Relaxed structures from a DFT study of interstitial H near the interface of Al2O3 on Si(001)

They can include metastable forms and reference structures, such as a clean host or a free molecule. Learned potentials proposed many of the starting structures, and made any amorphous part.

A periodic cell (Al54H5O93Si104, charge +1), relaxed in HSE06:
256
Lattice="10.8885 0 0 0 10.8885 0 0.0498 0.3116 31.9149" pbc="T T T"
O 1.403 4.219 0.088
O 4.038 7.098 0.125
Si 8.37 2.576 0.516
Si 0.206 5.289 0.538
Si 5.098 5.909 0.535
Si 10.699 0.463 0.68
Si 2.523 3.177 0.727
Si 3.037 8.251 0.704
Si 7.712 8.754 0.658
Si 5.959 10.383 0.667
Si 6.848 1.375 1.838
Si 1.348 6.98 1.787
Si 9.531 4.163 1.881
Si 6.773 6.965 1.861
Si 9.476 9.718 1.872
Si 1.398 1.558 2.004
Si 4.08 4.343 1.98
Si 4.244 9.639 2.099
Si 5.482 2.852 3.163
Si 8.181 5.588 3.175
Si 0.005 8.325 3.169
Si 8.175 0.137 3.34
Si 2.797 0.168 3.286
Si 10.856 2.865 3.343
Si 2.685 5.677 3.298
Si 5.524 8.237 3.42
Si 4.139 1.547 4.619
Si 6.831 4.219 4.557
Si 1.358 4.265 4.64
Si 9.539 6.961 4.563
Si 1.379 9.669 4.574
Si 9.527 1.505 4.691
Si 4.071 6.942 4.702
Si 6.86 9.648 4.716
Si 0.037 0.13 5.973
Si 5.472 0.164 6.002
Si 2.746 2.892 5.968
Si 8.165 2.894 5.992
Si 5.468 5.554 5.967
Si 10.891 5.623 5.978
Si 2.721 8.338 5.996
Si 8.23 8.288 6.017
Si 1.391 1.507 7.329
Si 4.111 4.225 7.34
Si 9.542 4.25 7.342
Si 6.829 6.926 7.337
Si 4.093 9.688 7.349
Si 6.83 1.523 7.367
Si 1.377 6.968 7.355
Si 9.587 9.669 7.352
Si 2.736 0.149 8.707
Si 8.22 0.149 8.697
Si 0.018 2.868 8.686
Si 5.459 2.884 8.709
Si 2.762 5.596 8.689
Si 8.193 5.594 8.714
Si 0.04 8.33 8.72
Si 5.469 8.31 8.687
Si 4.104 1.511 10.042
Si 1.39 4.232 10.032
Si 6.854 9.668 10.04
Si 9.561 1.509 10.088
Si 6.835 4.232 10.069
Si 4.124 6.944 10.069
Si 9.553 6.983 10.054
Si 1.384 9.682 10.095
Si 5.511 0.179 11.364
Si 2.732 2.851 11.388
Si 8.167 2.861 11.437
Si 0.035 5.617 11.368
Si 5.526 5.616 11.441
Si 2.753 8.299 11.419
Si 8.2 8.323 11.438
Si 0.021 0.145 11.475
Si 4.153 4.18 12.689
Si 9.533 4.293 12.704
Si 4.177 9.687 12.671
Si 1.396 1.521 12.813
Si 6.822 1.486 12.832
Si 1.374 6.935 12.779
Si 9.514 9.683 12.848
Si 6.896 6.967 12.854
Si 2.816 5.523 14.003
Si 10.835 2.945 14.053
Si 5.522 8.423 14.099
Si 2.853 10.995 14.058
Si 5.444 2.868 14.16
Si 8.271 5.575 14.222
Si 10.872 8.277 14.162
Si 8.146 0.15 14.267
Si 4.149 6.968 15.258
Si 1.434 4.194 15.356
Si 1.438 9.671 15.358
Si 9.495 1.658 15.512
Si 6.828 4.199 15.527
Si 4.1 1.477 15.551
Si 9.596 6.942 15.681
Si 6.767 9.685 15.706
Si 0.465 0.608 16.394
Si 2.154 2.287 16.553
Si 5.695 5.907 16.641
Si 2.671 8.134 16.61
Si 0.518 5.805 16.758
Si 7.954 2.73 17.032
Si 7.974 8.106 17.019
Si 5.602 0.436 17.08
O 1.566 7.02 17.147
O 6.851 6.916 17.279
O 6.974 1.382 17.495
H 0.16 0.325 17.827
H 4.918 5.358 17.768
O 3.59 8.711 17.792
O 2.177 2.357 18.216
O 0.446 5.041 18.208
O 8.519 8.761 18.386
O 8.28 3.344 18.464
O 5.209 0.379 18.716
Al 1.078 3.623 19.244
Al 1.62 0.854 19.277
O 1.495 10.034 19.288
Al 7.037 0.893 19.392
Al 3.731 8.269 19.449
O 8.794 0.61 19.598
O 2.515 4.664 19.599
O 5.429 7.608 19.616
O 0.36 2.051 19.698
Al 1.171 6.043 19.747
O 5.431 4.691 19.832
O 7.926 5.61 19.855
Al 8.655 9.639 19.922
Al 6.266 6.152 20.038
O 2.251 7.474 19.999
Al 7.634 3.774 20.133
O 10.698 7.2 20.091
O 6.589 2.29 20.313
Al 0.86 8.776 20.349
O 6.918 10.174 20.31
Al 4.46 0.216 20.398
O 2.915 1.059 20.488
Al 9.839 1.6 20.627
Al 3.918 4.419 20.579
O 0.301 4.669 20.579
Al 9.124 6.635 20.689
O 4.294 9.411 20.681
O 10.173 9.622 20.81
Al 6.029 8.728 20.953
O 8.082 8.109 21.072
O 9.074 3.133 21.154
O 4.15 3.031 21.641
O 6.132 6.597 21.791
O 5.232 0.731 21.922
O 3.423 5.486 22.013
O 10.605 0.924 22.053
Al 2.84 1.886 22.052
Al 5.868 2.492 22.056
O 6.942 4.046 22.059
Al 10.434 4.445 22.133
O 1.384 9.193 22.111
O 9.092 5.699 22.223
O 1.558 3.094 22.4
Al 10.662 10.028 22.515
Al 4.674 6.46 22.745
O 6.222 9.133 22.724
O 7.374 1.663 22.912
Al 8.215 8.44 22.869
Al 6.673 10.926 22.907
Al 8.336 3.115 22.96
Al 2.184 4.636 22.975
O 0.728 5.594 23.053
Al 7.239 5.572 23.085
O 10.003 8.304 23.18
O 2.181 0.863 23.313
O 3.997 7.958 23.254
O 8.341 10.2 23.288
O 10.083 3.173 23.427
Al 2.435 8.747 23.401
Al 0.449 1.821 23.482
Al 10.914 6.986 23.932
O 7.673 7.147 23.947
O 5.306 2.728 23.983
O 5.503 5.573 23.988
O 7.977 4.355 24.306
Al 4.993 9.164 24.262
O 10.769 10.796 24.255
O 2.995 4.16 24.457
O 5.726 10.814 24.491
O 1.477 7.82 24.569
Al 4.769 4.207 24.695
O 3.194 9.721 24.738
Al 9.163 10.431 24.849
Al 2.13 0.421 25.063
Al 5.079 1.409 25.081
O 1.049 2.05 25.279
O 10.288 6.155 25.358
Al 8.895 5.073 25.585
Al 7.43 7.677 25.625
O 5.745 8.294 25.638
O 3.445 1.548 25.662
O 8.621 8.996 25.734
Al 2.35 3.116 25.827
O 8.536 0.517 26.237
Al 2.031 8.448 26.173
O 1.45 10.224 26.447
O 4.549 4.348 26.476
O 7.763 6.122 26.453
O 5.869 1.956 26.59
O 1.873 4.862 26.654
O 3.5 7.427 26.733
O 9.894 4.238 26.81
Al 0.298 5.767 26.915
Al 3.449 5.701 27.047
Al 7.367 1.352 27.205
O 0.835 7.533 27.191
Al 5.215 8.101 27.392
Al 8.275 9.749 27.374
O 2.825 2.867 27.697
Al 4.765 2.888 27.674
O 7.25 8.323 27.705
Al 0.438 10.871 27.75
Al 9.697 2.996 27.988
O 9.975 9.734 28.001
O 7.986 2.661 28.146
Al 7.646 6.622 28.172
O 10.639 1.534 28.332
O 5.682 6.551 28.259
O 4.673 9.419 28.343
O 7.079 10.906 28.317
Al 10.698 8.144 28.512
O 9.452 6.939 28.571
Al 1.922 4.233 28.724
O 0.512 5.266 28.686
O 4.468 1.364 28.844
O 3.358 5.28 28.822
Al 2.729 1.583 28.942
O 1.838 10.976 28.936
O 5.641 3.784 28.952
Al 5.441 10.749 29.031
O 7.984 5.245 29.286
Al 5.031 5.405 29.409
Al 7.328 3.653 29.506
Al 9.828 5.434 29.618
O 9.907 3.527 29.677
O 1.662 2.757 29.818
O 0.637 8.612 29.91
Al 10.893 2.11 30.16
Al 1.471 9.979 30.376
O 5.317 10.662 30.936
O 5.527 5.569 31.033
O 0.476 0.468 31.056
O 7.533 3.121 31.12
H 4.397 10.293 31.068
O 10.278 6.02 31.181
H 8.105 8.738 31.158
O 2.811 9.65 31.411
H 3.353 2.828 31.558
O 9.792 1.986 31.863

A periodic cell (Al54H5O93Si104, charge +1), relaxed in HSE06:
256
Lattice="10.8885 0 0 0 10.8885 0 0.0498 0.3116 31.9149" pbc="T T T"
O 1.375 4.191 0.108
O 3.992 7.119 0.158
Si 6.275 10.518 0.361
Si 8.361 2.596 0.536
Si 0.17 5.252 0.547
Si 5.055 5.925 0.531
Si 10.677 0.469 0.67
Si 2.511 3.163 0.736
Si 2.906 8.191 0.737
Si 7.78 8.695 0.662
H 4.8 10.232 1.078
Si 1.293 6.907 1.841
Si 6.871 1.379 1.872
Si 9.504 4.163 1.908
Si 6.746 6.963 1.861
Si 9.493 9.71 1.895
Si 1.371 1.554 2.007
Si 4.063 4.34 1.982
Si 4.023 9.505 2.265
Si 5.461 2.846 3.167
Si 8.155 5.594 3.192
Si 10.88 8.308 3.202
Si 2.672 5.649 3.328
Si 8.189 0.134 3.36
Si 2.724 0.198 3.361
Si 10.843 2.867 3.357
Si 5.546 8.245 3.44
Si 4.13 1.553 4.647
Si 6.814 4.211 4.568
Si 9.514 6.958 4.59
Si 1.341 9.651 4.627
Si 9.527 1.504 4.713
Si 1.345 4.25 4.67
Si 4.058 6.944 4.709
Si 6.86 9.667 4.741
Si 0.014 0.129 6.014
Si 5.459 0.165 6.025
Si 2.733 2.887 6
Si 8.154 2.891 6.004
Si 5.455 5.552 5.978
Si 10.875 5.618 5.996
Si 2.714 8.33 6.022
Si 8.212 8.287 6.041
Si 1.382 1.499 7.357
Si 6.82 1.525 7.385
Si 4.098 4.229 7.358
Si 9.529 4.245 7.358
Si 6.814 6.921 7.355
Si 1.363 6.961 7.372
Si 4.084 9.684 7.37
Si 9.564 9.665 7.382
Si 2.728 0.142 8.73
Si 8.203 0.149 8.72
Si 5.449 2.887 8.723
Si 10.894 2.864 8.704
Si 2.748 5.594 8.709
Si 8.182 5.59 8.729
Si 0.028 8.327 8.737
Si 5.457 8.305 8.706
Si 1.378 4.228 10.049
Si 4.096 1.51 10.055
Si 9.55 1.506 10.106
Si 6.826 4.23 10.084
Si 4.112 6.941 10.086
Si 9.542 6.979 10.068
Si 1.373 9.676 10.113
Si 6.84 9.665 10.058
Si 5.5 0.178 11.378
Si 2.722 2.847 11.4
Si 0.024 5.614 11.382
Si 2.742 8.294 11.436
Si 10.9 0.141 11.49
Si 8.157 2.858 11.451
Si 5.517 5.614 11.454
Si 8.191 8.32 11.451
Si 4.144 4.175 12.698
Si 9.523 4.29 12.716
Si 4.166 9.685 12.682
Si 1.388 1.517 12.824
Si 6.814 1.482 12.844
Si 1.364 6.931 12.792
Si 6.888 6.964 12.865
Si 9.506 9.679 12.86
Si 2.808 5.518 14.011
Si 10.828 2.942 14.061
Si 5.515 8.422 14.107
Si 2.844 10.991 14.069
Si 5.435 2.864 14.168
Si 8.262 5.572 14.233
Si 10.864 8.274 14.173
Si 8.138 0.146 14.276
Si 4.14 6.967 15.261
Si 1.429 4.19 15.362
Si 1.428 9.67 15.369
Si 9.488 1.655 15.517
Si 6.818 4.195 15.533
Si 4.095 1.471 15.558
Si 9.589 6.938 15.69
Si 6.761 9.681 15.714
Si 0.455 0.606 16.404
Si 2.15 2.282 16.558
Si 5.684 5.904 16.644
Si 2.666 8.133 16.616
Si 0.513 5.802 16.762
Si 7.95 2.729 17.034
Si 7.968 8.101 17.025
Si 5.6 0.433 17.086
O 1.561 7.018 17.149
O 6.846 6.909 17.277
O 6.972 1.381 17.496
H 0.145 0.321 17.832
H 4.901 5.358 17.767
O 3.596 8.707 17.788
O 2.188 2.354 18.218
O 0.445 5.035 18.207
O 8.516 8.759 18.386
O 8.283 3.35 18.459
O 5.211 0.372 18.719
Al 1.085 3.623 19.245
Al 1.627 0.852 19.28
O 1.506 10.032 19.272
Al 7.04 0.89 19.398
Al 3.746 8.267 19.447
O 8.797 0.61 19.594
O 2.524 4.668 19.585
O 5.445 7.615 19.603
O 0.363 2.05 19.686
Al 1.181 6.043 19.744
O 5.441 4.701 19.819
O 7.938 5.617 19.849
Al 8.661 9.638 19.924
Al 6.278 6.159 20.03
O 2.263 7.473 19.99
Al 7.64 3.78 20.131
O 10.709 7.199 20.082
O 6.595 2.295 20.305
Al 0.873 8.776 20.339
O 6.923 10.173 20.313
Al 4.464 0.208 20.402
O 2.921 1.053 20.487
Al 9.844 1.602 20.62
Al 3.928 4.426 20.566
O 0.315 4.67 20.578
Al 9.136 6.638 20.687
O 4.303 9.403 20.686
O 10.187 9.623 20.795
Al 6.042 8.719 20.96
O 9.081 3.134 21.143
O 8.095 8.112 21.071
O 4.16 3.034 21.616
O 6.137 6.613 21.78
O 5.242 0.733 21.916
O 10.621 0.926 22.038
Al 2.854 1.893 22.044
Al 5.874 2.499 22.049
O 6.951 4.056 22.044
O 3.434 5.49 22.002
Al 10.448 4.449 22.132
O 1.397 9.193 22.098
O 9.103 5.699 22.217
O 1.571 3.1 22.389
Al 10.674 10.028 22.501
Al 4.681 6.465 22.739
O 6.241 9.137 22.727
O 7.381 1.671 22.9
Al 8.347 3.119 22.949
Al 8.229 8.446 22.872
Al 6.689 10.93 22.894
Al 2.196 4.641 22.968
O 0.741 5.599 23.047
Al 7.249 5.577 23.081
O 4.009 7.963 23.248
O 10.017 8.302 23.171
O 8.374 10.216 23.243
O 2.199 0.869 23.301
O 10.095 3.173 23.415
Al 2.448 8.754 23.393
Al 0.465 1.821 23.47
Al 0.04 6.99 23.93
O 7.682 7.15 23.945
O 5.303 2.736 23.953
O 5.514 5.574 23.977
O 10.802 10.791 24.232
O 7.987 4.353 24.292
Al 5.004 9.172 24.261
O 3.006 4.165 24.448
O 5.747 10.823 24.482
O 1.492 7.826 24.563
Al 4.779 4.211 24.691
O 3.21 9.734 24.721
Al 9.181 10.47 24.813
Al 2.144 0.424 25.05
Al 5.09 1.419 25.059
O 1.062 2.051 25.264
O 10.296 6.155 25.35
O 3.46 1.553 25.648
Al 8.904 5.071 25.571
Al 7.429 7.683 25.626
O 5.742 8.297 25.637
O 8.592 9.042 25.687
Al 2.36 3.119 25.818
O 8.605 0.605 26.157
Al 2.039 8.446 26.172
O 7.764 6.111 26.432
O 1.471 10.224 26.439
O 5.895 2.006 26.54
O 4.55 4.354 26.471
O 1.878 4.868 26.642
O 3.505 7.437 26.741
O 9.895 4.234 26.802
Al 0.3 5.76 26.913
Al 3.452 5.707 27.04
Al 7.393 1.373 27.123
O 0.837 7.528 27.179
Al 8.271 9.753 27.332
Al 5.227 8.114 27.404
O 2.816 2.863 27.68
Al 4.777 2.877 27.66
O 7.282 8.298 27.667
Al 0.444 10.865 27.732
Al 9.695 2.983 27.97
O 9.972 9.732 27.951
O 7.987 2.643 28.145
Al 7.65 6.6 28.152
O 7.091 10.892 28.161
O 10.657 1.534 28.308
O 5.695 6.548 28.254
O 4.723 9.415 28.388
O 9.461 6.911 28.545
Al 10.68 8.143 28.478
Al 1.935 4.217 28.706
O 0.52 5.245 28.683
O 4.477 1.355 28.776
O 3.362 5.277 28.813
Al 2.747 1.558 28.919
O 1.827 10.965 28.945
O 5.643 3.78 28.951
Al 5.51 10.765 29.047
O 7.987 5.228 29.276
Al 5.035 5.402 29.396
Al 7.331 3.633 29.505
Al 9.832 5.416 29.604
O 9.909 3.506 29.669
O 1.686 2.742 29.812
O 0.587 8.617 29.887
Al 10.914 2.103 30.122
Al 1.418 9.976 30.382
O 5.883 10.952 30.761
O 0.417 0.485 31.035
O 5.489 5.596 31.033
O 7.529 3.168 31.147
O 10.263 5.992 31.182
H 8.245 8.611 31.202
H 3.342 2.815 31.573
O 2.582 9.635 31.577
O 9.767 2.001 31.903

A periodic cell (Al54H5O93Si104, net moment 1 μB), relaxed in HSE06:
256
Lattice="10.8885 0 0 0 10.8885 0 0.0498 0.3116 31.9149" pbc="T T T"
O 1.336 4.259 0.137
O 3.985 7.065 0.14
Si 5.086 5.917 0.53
Si 5.99 10.404 0.504
Si 8.343 2.58 0.555
Si 0.138 5.331 0.571
Si 10.664 0.46 0.691
Si 2.451 3.198 0.735
Si 2.996 8.223 0.744
Si 7.715 8.747 0.675
Si 6.84 1.326 1.84
Si 1.333 6.958 1.844
Si 9.495 4.171 1.908
Si 4.085 4.315 1.949
Si 6.76 6.972 1.868
Si 9.469 9.704 1.897
Si 1.373 1.547 2.009
Si 4.275 9.67 2.001
Si 5.483 2.824 3.147
Si 2.812 0.151 3.245
Si 8.15 5.593 3.196
Si 10.889 8.325 3.2
Si 2.681 5.636 3.302
Si 8.176 0.137 3.356
Si 10.84 2.867 3.35
Si 5.503 8.273 3.388
Si 4.127 1.535 4.606
Si 6.807 4.209 4.558
Si 9.524 6.96 4.577
Si 1.388 9.678 4.569
Si 9.52 1.502 4.704
Si 1.356 4.244 4.651
Si 4.068 6.95 4.675
Si 6.852 9.643 4.715
Si 0.042 0.132 5.974
Si 5.464 0.16 5.997
Si 2.744 2.873 5.973
Si 8.151 2.892 5.995
Si 5.454 5.561 5.958
Si 10.886 5.616 5.978
Si 2.718 8.333 5.988
Si 8.216 8.287 6.025
Si 1.389 1.5 7.339
Si 4.103 4.226 7.334
Si 9.534 4.246 7.342
Si 6.819 6.92 7.34
Si 1.371 6.966 7.35
Si 4.089 9.682 7.347
Si 9.583 9.67 7.349
Si 6.819 1.519 7.368
Si 2.734 0.141 8.712
Si 8.215 0.148 8.695
Si 5.452 2.886 8.707
Si 10.9 2.865 8.688
Si 2.754 5.593 8.687
Si 8.187 5.591 8.716
Si 0.034 8.328 8.718
Si 5.462 8.307 8.689
Si 4.1 1.509 10.041
Si 1.383 4.231 10.033
Si 6.849 9.666 10.04
Si 9.555 1.507 10.089
Si 6.83 4.229 10.07
Si 4.117 6.94 10.069
Si 9.547 6.982 10.053
Si 1.378 9.676 10.097
Si 5.508 0.178 11.364
Si 2.726 2.849 11.388
Si 8.162 2.858 11.439
Si 0.029 5.615 11.369
Si 5.521 5.614 11.441
Si 2.747 8.295 11.422
Si 8.196 8.321 11.439
Si 10.904 0.142 11.476
Si 4.148 4.177 12.69
Si 9.528 4.291 12.705
Si 4.173 9.686 12.672
Si 1.391 1.519 12.813
Si 6.818 1.484 12.834
Si 1.369 6.932 12.781
Si 9.509 9.681 12.85
Si 6.891 6.965 12.854
Si 2.811 5.52 14.005
Si 10.831 2.943 14.055
Si 5.519 8.423 14.101
Si 2.85 10.993 14.059
Si 5.44 2.866 14.162
Si 8.267 5.573 14.224
Si 10.869 8.276 14.164
Si 8.141 0.148 14.269
Si 4.145 6.967 15.258
Si 1.43 4.191 15.358
Si 1.435 9.671 15.361
Si 9.491 1.656 15.514
Si 6.825 4.196 15.53
Si 4.097 1.475 15.554
Si 9.592 6.941 15.682
Si 6.762 9.685 15.71
Si 0.461 0.607 16.398
Si 2.151 2.285 16.559
Si 5.691 5.905 16.642
Si 2.669 8.133 16.612
Si 0.514 5.805 16.758
Si 7.952 2.728 17.037
Si 7.971 8.105 17.021
Si 5.598 0.437 17.087
O 1.563 7.019 17.145
O 6.848 6.914 17.276
O 6.971 1.382 17.501
H 0.151 0.319 17.827
H 4.912 5.355 17.767
O 3.59 8.705 17.794
O 2.182 2.357 18.221
O 0.442 5.042 18.207
O 8.519 8.759 18.385
O 8.285 3.347 18.465
O 5.201 0.38 18.721
Al 1.07 3.627 19.247
Al 1.617 0.856 19.283
O 1.495 10.035 19.283
Al 7.034 0.89 19.402
Al 3.736 8.265 19.452
O 8.791 0.607 19.603
O 2.507 4.669 19.602
O 5.434 7.608 19.617
O 0.35 2.053 19.681
O 5.415 4.703 19.828
Al 1.167 6.045 19.753
O 7.926 5.61 19.86
Al 8.653 9.632 19.927
Al 6.265 6.151 20.05
O 2.251 7.475 19.998
Al 7.645 3.773 20.141
O 10.698 7.202 20.093
O 6.59 2.297 20.309
O 6.916 10.165 20.305
Al 4.451 0.215 20.404
Al 0.863 8.78 20.352
O 2.905 1.056 20.498
Al 9.842 1.597 20.628
Al 3.91 4.427 20.584
O 0.288 4.674 20.576
Al 9.129 6.627 20.701
O 4.293 9.409 20.683
O 10.175 9.621 20.805
Al 6.03 8.722 20.963
O 8.087 8.104 21.079
O 9.078 3.126 21.156
O 4.146 3.03 21.628
O 6.126 6.604 21.796
O 5.242 0.731 21.912
O 10.633 0.925 22.036
O 3.422 5.49 22.018
Al 2.828 1.901 22.056
Al 5.865 2.499 22.059
O 6.945 4.052 22.052
Al 10.452 4.436 22.146
O 1.387 9.203 22.11
O 9.099 5.686 22.227
O 1.548 3.11 22.387
Al 10.655 10.031 22.513
O 6.227 9.138 22.727
Al 4.671 6.463 22.759
O 7.377 1.668 22.904
Al 8.223 8.44 22.88
Al 6.68 10.929 22.898
Al 8.341 3.117 22.961
Al 2.187 4.639 22.987
O 0.734 5.601 23.057
Al 7.239 5.571 23.096
O 10.01 8.3 23.18
O 8.363 10.213 23.241
O 2.192 0.882 23.327
O 3.997 7.964 23.254
O 10.088 3.159 23.433
Al 2.441 8.767 23.405
Al 0.448 1.797 23.508
Al 10.922 6.99 23.948
O 5.303 2.734 23.959
O 5.502 5.564 23.992
O 7.67 7.147 23.95
O 10.76 10.822 24.237
O 7.983 4.349 24.3
Al 4.997 9.177 24.267
O 2.995 4.148 24.454
O 5.746 10.826 24.486
O 1.483 7.84 24.572
Al 4.762 4.201 24.706
O 3.219 9.752 24.717
Al 9.148 10.48 24.825
Al 2.177 0.443 25.086
Al 5.109 1.426 25.081
O 1.074 2.047 25.296
O 10.289 6.147 25.361
Al 8.898 5.062 25.587
Al 7.419 7.681 25.638
O 5.73 8.291 25.634
O 3.48 1.574 25.684
O 8.576 9.042 25.682
Al 2.358 3.134 25.868
O 8.561 0.594 26.177
Al 2.026 8.442 26.192
O 7.747 6.099 26.429
O 1.476 10.228 26.445
O 4.513 4.333 26.482
O 5.911 2.019 26.552
O 1.868 4.869 26.635
O 3.492 7.43 26.743
O 9.888 4.228 26.818
Al 0.29 5.749 26.935
Al 3.43 5.7 27.063
Al 7.381 1.369 27.181
O 0.829 7.522 27.18
Al 8.257 9.76 27.337
Al 5.213 8.107 27.403
Al 4.758 2.852 27.678
O 7.279 8.289 27.654
O 2.793 2.857 27.753
Al 0.454 10.883 27.753
O 9.969 9.744 27.921
Al 9.693 2.992 28.01
O 7.986 2.646 28.181
O 5.683 6.541 28.243
Al 7.641 6.59 28.151
O 7.091 10.883 28.216
O 10.654 1.544 28.343
O 4.722 9.414 28.374
O 9.46 6.894 28.512
Al 10.654 8.151 28.458
O 0.524 5.241 28.7
O 4.497 1.341 28.761
Al 1.932 4.207 28.785
O 3.349 5.287 28.835
Al 2.775 1.551 29.045
O 5.627 3.781 28.954
O 1.823 10.971 28.962
Al 5.499 10.736 29.111
O 7.981 5.232 29.279
Al 5.029 5.407 29.406
Al 7.31 3.644 29.529
Al 9.826 5.427 29.625
O 9.914 3.526 29.697
O 1.684 2.757 29.902
O 0.538 8.629 29.868
Al 10.894 2.111 30.182
Al 1.387 9.965 30.388
O 5.713 10.872 30.842
H 3.518 0.822 31.043
O 5.535 5.595 31.025
O 0.403 0.472 31.051
H 3.193 1.483 31.239
O 7.528 3.175 31.157
O 10.237 6.045 31.188
H 8.188 8.675 31.211
O 2.567 9.568 31.527
O 9.77 2.005 31.904
